Simulation summary

perovskite lanthanum yttriate; DFT-r2SCAN; depth of the in-gap state of the self-trapped hole 1.52 eV; self-trapping energy E<sub>ST</sub> of a hole 0.435 eV
zinc orthoarsenite in Pbam; DFT-r2SCAN; depth of the in-gap state of the self-trapped hole 1.73 eV; self-trapping energy E<sub>ST</sub> of a hole 0.58 eV
aluminum orthotantalate in C2/m; DFT-r2SCAN; depth of the in-gap state of the self-trapped hole 2.07 eV; self-trapping energy E<sub>ST</sub> of a hole 0.709 eV
wolframite-type scandium orthoniobate; DFT-r2SCAN; depth of the in-gap state of the self-trapped hole 1.66 eV; self-trapping energy E<sub>ST</sub> of a hole 0.57 eV; O-centered hole polaron level depth 1.66 eV
KNaSi2O5 in P21/c; DFT-r2SCAN; depth of the in-gap state of the self-trapped hole 2.58 eV; self-trapping energy E<sub>ST</sub> of a hole 1.16 eV
Ti<sub>4</sub>SnO<sub>10</sub> in P-1; DFT-r2SCAN; depth of the in-gap state of the self-trapped hole 1.13 eV; self-trapping energy E<sub>ST</sub> of a hole 0.17 eV
α-trisilicon tetranitride; DFT-r2SCAN; depth of the in-gap state of the self-trapped hole 0.86 eV; self-trapping energy E<sub>ST</sub> of a hole 0.291 eV
Ca<sub>3</sub>C<sub>3</sub>Cl<sub>2</sub> in Cmcm; DFT-r2SCAN; depth of the in-gap state of the self-trapped hole 0.80 eV; self-trapping energy E<sub>ST</sub> of a hole 0.27 eV
Tl<sub>3</sub>F<sub>5</sub> in Pnma; DFT-r2SCAN; depth of the in-gap state of the self-trapped hole 2.04 eV; self-trapping energy E<sub>ST</sub> of a hole 0.921 eV
Y<sub>2</sub>HfO<sub>5</sub> in Cmcm; DFT-r2SCAN; depth of the in-gap state of the self-trapped hole 2.02 eV; self-trapping energy E<sub>ST</sub> of a hole 0.70 eV; O-centered hole polaron level depth 2.02 eV
BiAl2S4 in P4/nnc; r2SCAN+rVV10; depth of the in-gap state of the self-trapped hole 0.97 eV; self-trapping energy E<sub>ST</sub> of a hole 0.32 eV
cubic lanthanum aluminium oxide in Pm-3m; DFT-r2SCAN; depth of the in-gap state of the self-trapped hole 1.16 eV; self-trapping energy E<sub>ST</sub> of a hole 0.32 eV; O-centered hole polaron level depth 1.16 eV
Cd<sub>2</sub>Al<sub>2</sub>O<sub>5</sub> in R3m; DFT-r2SCAN; depth of the in-gap state of the self-trapped hole 0.89 eV; self-trapping energy E<sub>ST</sub> of a hole 0.31 eV
Sb<sub>4</sub>O<sub>5</sub>Br<sub>2</sub> in P2<sub>1</sub>/c; r2SCAN+rVV10; depth of the in-gap state of the self-trapped hole 0.83 eV; self-trapping energy E<sub>ST</sub> of a hole 0.072 eV
Zr<sub>3</sub>SiO<sub>8</sub> in I-42m; DFT-r2SCAN; depth of the in-gap state of the self-trapped hole 1.46 eV; self-trapping energy E<sub>ST</sub> of a hole 0.493 eV
Sr<sub>2</sub>SnS<sub>4</sub> in Ama2; DFT-r2SCAN; depth of the in-gap state of the self-trapped hole 1.06 eV; self-trapping energy E<sub>ST</sub> of a hole 0.29 eV